1. delta′-NbN (space group P63/mmc): SevenNet-0 (machine-learned potential) lowest optical phonon at the zone centre (negative if imaginary) 111.9 cm⁻¹
2. Al3Cu (space group I4/mmm): PET-OMAD-S (machine-learned potential) volume 14.8 Å³ per atom